First-principles data

- Y2Zn17 (space group R-3m): DFT (r2SCAN) elastic constant (C11) 180 GPa, elastic constant (C12) 59.4 GPa, elastic constant (C13) 47.0 GPa, elastic constant (C33) 192 GPa, elastic constant (C44) 61.0 GPa, elastic constant (C14) -2.5 GPa
- Hf6CrSi2 (space group P-62m): DFT (r2SCAN) elastic constant (C11) 211 GPa, elastic constant (C12) 69.0 GPa, elastic constant (C13) 98.8 GPa, elastic constant (C33) 152 GPa, elastic constant (C44) 96.7 GPa
- Ca2PtGe (space group P21/m): DFT (r2SCAN) elastic constant (C11) 97.5 GPa, elastic constant (C12) 51.8 GPa, elastic constant (C13) 35.9 GPa, elastic constant (C22) 95.4 GPa, elastic constant (C23) 27.0 GPa, elastic constant (C33) 77.8 GPa
- Sr6Mg7 (space group R-3m): DFT (r2SCAN) elastic constant (C11) 40.6 GPa, elastic constant (C12) 13.5 GPa, elastic constant (C13) 11.8 GPa, elastic constant (C33) 39.3 GPa, elastic constant (C44) 8.5 GPa, elastic constant (C14) 1.1 GPa
- BaSr2Al2Sn2 (space group Immm): DFT (r2SCAN) elastic constant (C44) 24.3 GPa, elastic constant (C55) 26.5 GPa, elastic constant (C66) 30.7 GPa
- Ag2BiInS4 (space group Pmn21): r2SCAN+rVV10 elastic constant (C11) 107 GPa, elastic constant (C12) 47.8 GPa, elastic constant (C13) 50.7 GPa, elastic constant (C22) 43.7 GPa, elastic constant (C23) 23.4 GPa, elastic constant (C33) 57.5 GPa
- MoMnIr6 (space group P4/mmm): DFT (r2SCAN) elastic constant (C11) 630 GPa, elastic constant (C12) 112 GPa, elastic constant (C13) 222 GPa, elastic constant (C33) 541 GPa, elastic constant (C44) 259 GPa, elastic constant (C66) 143 GPa
- ScTiCu4 (space group P4/mmm): DFT (r2SCAN) elastic constant (C11) 161 GPa, elastic constant (C12) 134 GPa, elastic constant (C13) 95.1 GPa, elastic constant (C33) 213 GPa, elastic constant (C44) 68.0 GPa, elastic constant (C66) 119 GPa
- PdSi64 (space group P-43m): DFT (r2SCAN) elastic constant (C11) 165 GPa, elastic constant (C12) 63.1 GPa, elastic constant (C44) 73.5 GPa
- BaSr6 (space group P-1): DFT (r2SCAN) elastic constant (C11) 26.3 GPa, elastic constant (C12) 5.7 GPa, elastic constant (C13) 1.8 GPa, elastic constant (C22) 21.7 GPa, elastic constant (C23) 8.4 GPa, elastic constant (C33) 24.1 GPa
- Ag2P2O7 (space group C2/c): DFT (r2SCAN) elastic constant (C44) 45.2 GPa, elastic constant (C55) 37.7 GPa, elastic constant (C66) 23.1 GPa, elastic constant (C15) -9.0 GPa, elastic constant (C25) 14.4 GPa, elastic constant (C35) 14.5 GPa
- SrIrGa2 (space group Cmcm): DFT (r2SCAN) elastic constant (C11) 141 GPa, elastic constant (C12) 27.5 GPa, elastic constant (C13) 81.3 GPa, elastic constant (C22) 90.3 GPa, elastic constant (C23) 36.1 GPa, elastic constant (C33) 108 GPa
- C5H9LuN2O8 (space group C2221): r2SCAN+rVV10 elastic constant (C44) 19.7 GPa, elastic constant (C55) 20.4 GPa, elastic constant (C66) 11.6 GPa
- CaRuPtSi2 (space group I-4m2): DFT (r2SCAN) elastic constant (C11) 271 GPa, elastic constant (C12) 109 GPa, elastic constant (C13) 72.9 GPa, elastic constant (C33) 212 GPa, elastic constant (C44) 81.0 GPa, elastic constant (C66) 129 GPa
- Hf4GaGe7 (space group I-4m2): DFT (r2SCAN) elastic constant (C11) 234 GPa, elastic constant (C12) 92.4 GPa, elastic constant (C13) 69.8 GPa, elastic constant (C33) 181 GPa, elastic constant (C44) 81.0 GPa, elastic constant (C66) 114 GPa
- Cs3Ga2F9 (space group P63/mmc): DFT (r2SCAN) elastic constant (C11) 46.2 GPa, elastic constant (C12) 23.9 GPa, elastic constant (C13) 14.1 GPa, elastic constant (C33) 35.0 GPa, elastic constant (C44) 12.3 GPa
- NaBa3Os2O9 (space group P63/mmc): DFT (r2SCAN) elastic constant (C11) 143 GPa, elastic constant (C12) 69.5 GPa, elastic constant (C13) 59.0 GPa, elastic constant (C33) 172 GPa, elastic constant (C44) 32.1 GPa
- CsSb2F7 (space group C2/c): DFT (r2SCAN) elastic constant (C44) 9.0 GPa, elastic constant (C55) 15.7 GPa, elastic constant (C66) 5.7 GPa, elastic constant (C15) -9.8 GPa, elastic constant (C25) -0.6 GPa, elastic constant (C35) -12.8 GPa
- La2Cu4Ga3Ge (space group P-4m2): DFT (r2SCAN) elastic constant (C11) 164 GPa, elastic constant (C12) 41.1 GPa, elastic constant (C13) 76.9 GPa, elastic constant (C33) 131 GPa, elastic constant (C44) 46.5 GPa, elastic constant (C66) 34.9 GPa
- Y4ZnS3 (space group I4/mmm): DFT (r2SCAN) elastic constant (C11) 198 GPa, elastic constant (C12) 29.8 GPa, elastic constant (C13) 24.8 GPa, elastic constant (C33) 199 GPa, elastic constant (C44) 38.0 GPa, elastic constant (C66) 36.2 GPa
- Ni3IrGe4 (space group Pm): DFT (r2SCAN) elastic constant (C44) 83.4 GPa, elastic constant (C55) 115 GPa, elastic constant (C66) 111 GPa, elastic constant (C15) 3.1 GPa, elastic constant (C25) 4.1 GPa, elastic constant (C35) 2.0 GPa
- Ta4Nb3Mn (space group P4/mmm): DFT (r2SCAN) elastic constant (C11) 291 GPa, elastic constant (C12) 166 GPa, elastic constant (C13) 152 GPa, elastic constant (C33) 273 GPa, elastic constant (C44) 57.5 GPa, elastic constant (C66) 47.6 GPa
- Cu3SnSe3S (space group Cm): DFT (r2SCAN) elastic constant (C46) 0.0 GPa
- Ca6Bi2AsP (space group P21/c): r2SCAN+rVV10 elastic constant (C11) 59.3 GPa, elastic constant (C12) 32.6 GPa, elastic constant (C13) 24.2 GPa, elastic constant (C22) 69.5 GPa, elastic constant (C23) 25.5 GPa, elastic constant (C33) 68.0 GPa